| Formula | Space group | System | Functional | Remark | Result |
|---|---|---|---|---|---|
| rhombohedral Cd4ZnSeTe4 | R3m, #160 | - | AM05 | doubtful: it includes the strain energy of another functional's geometry | formation energy -0.36 eV/atom |
| tetragonal intermetallic NbNi2Fe | P4/mmm, #123 | - | MS1 | - | calculated band gap 0.00 eV |
| monoclinic C6H14O5 | C2, #5 | at 3 GPa | rVV10 | - | lowest optical phonon at the zone centre (negative if imaginary) 69.76 cm⁻¹ |
| cubic intermetallic Nb6AlSn | Pm-3, #200 | - | mBEEF | - | volume 17.6 Å³/atom |
| trigonal intermetallic Ni5AuIn9 | P31m, #157 | - | PET-OMat-S (machine-learned potential) | - | lowest optical phonon at the zone centre (negative if imaginary) 39.76 cm⁻¹ |
| monoclinic intermetallic Mn2Fe5Ni3 | P2/m, #10 | - | MACE-MPA-0 (machine-learned potential) | - | shear modulus (Hill average) 89.77 GPa; Young's modulus (Hill average) 226.2 GPa; Poisson's ratio (Hill average) 0.260; longitudinal speed of sound in a polycrystal 5.760 km/s; transverse speed of sound in a polycrystal 3.281 km/s; elastic Debye temperature 484.5 K |
| YAuO2 | P63/mmc | +3% uniaxial strain along [11-20] | GW (G₀W₀@PBE) | - | calculated smallest direct gap 3.724 eV |
| rhombohedral Tl4MnSnF12 (thallium manganese tin fluoride) | R-3m, #166 | at 4 GPa | DFT-LDA | - | calculated band gap 1.78 eV |
| hexachlorobenzene (perchlorobenzene) | - | - | HSE06+D3 | - | volume 20.1 Å³/atom |
| AgCu2GaTe4 | I-42m | -1% biaxial strain in the (001) plane | r²SCAN | - | strain normal to the (001) plane 1.623 % |
| tetragonal intermetallic Pt2NiSn | P4/mmm, #123 | - | SevenNet-l3i5 (machine-learned potential) | - | formation energy -0.39 eV/atom |
| tetragonal NaAlSiSe4 | I-4, #82 | constrained to the NaAlSiS4 lattice | HSE | - | calculated smallest direct gap 4.136 eV |
| rhombohedral Cr2TaNbC4 (chromium tantalum niobium carbide) | R-3m, #166 | ordered, space group R-3m, 20% unlike pairs | r²SCAN | - | net magnetic moment 0.52 μB/atom |
| monoclinic Ba2PbMoO6 (barium lead molybdenum oxide) | C2/m, #12 | - | r²SCAN | doubtful | mean electron effective mass 0.62 m_e |
| triclinic In2SbAsS6Se2 | P1, #1 | - | HSE | - | lattice constant a 6.395 Å; lattice constant b 6.504 Å; lattice constant c 8.537 Å; density 3.662 g/cm³; mean distance to the nearest neighbour 2.318 Å |
| beta-caesium lead bromide | - | +2.4% biaxial strain in (001), no Poisson relaxation | HSE | - | mean electron effective mass 0.24 m_e |